DFT results

At the ωB97X-D3(BJ) level, gaseous BBr3(py) (name: tribromo(pyridine)boron) shows a distance from the B centre to the nearest ligand Br atom of 1.987 Å, a maximum centre-to-ligand B–Br distance of 1.997 Å, a r(B-N) of 1.612 Å, a smallest Br–B–Br valence angle of 111 degrees, a θ<sub>max</sub>(Br–B–Br) of 112 degrees and a smallest bromine–boron–nitrogen angle of 106 degrees.